Computed values

TiCo<sub>6</sub>Pt<sub>5</sub> (Cmmm, No. 65) by AM05 (remark: doubtful: it includes the strain energy of another functional's geometry) → formation energy from the elements -0.2 eV per atom
Y3PdNiCuIn3 (P-6) by AM05 (remark: doubtful: it includes the strain energy of another functional's geometry) → formation energy from the elements -0.6 eV per atom
Ta5Mo3N8 (Amm2) by HSE → formation energy from the elements -0.8 eV per atom
BaNbSb2O8 (P-3m1) by LAK (remark: doubtful: it includes the strain energy of another functional's geometry) → formation energy from the elements -2.0 eV per atom
Cr<sub>5</sub>Re<sub>2</sub> (I4/mmm, No. 139) by PET-OMat-S (machine-learned potential) → formation energy from the elements 0.0 eV per atom
As<sub>3</sub>SbSTe<sub>5</sub> (R3m, No. 160) by PET-OMat-S+D3(BJ) (machine-learned potential) → formation energy from the elements 0.0 eV per atom
BeCd2SSe2 (Imm2) by r²SCAN → formation energy from the elements -0.8 eV per atom
BaLaKS<sub>3</sub> (Cmcm, No. 63) by r²SCAN (remark: doubtful: the cell's symmetry or starting geometry may have kept it from a lower structure) → formation energy from the elements -2.0 eV per atom
Ba<sub>4</sub>PbO<sub>5</sub> (I4/m, No. 87) by HSE → formation energy from the elements -2.2 eV per atom
Ba<sub>2</sub>Ag<sub>3</sub>Se<sub>2</sub>Te<sub>2</sub> (I4/mmm, No. 139) by PET-OMAD-S (machine-learned potential) → formation energy from the elements -0.7 eV per atom
ordered Sr<sub>0.5</sub>Ca<sub>1.5</sub>ZnNAs (Pm, No. 6) by r²SCAN → formation energy from the elements -1.0 eV per atom
Re<sub>2</sub>MoTe<sub>6</sub> (P-6m2, No. 187) by r²SCAN+rVV10 → formation energy from the elements 0.0 eV per atom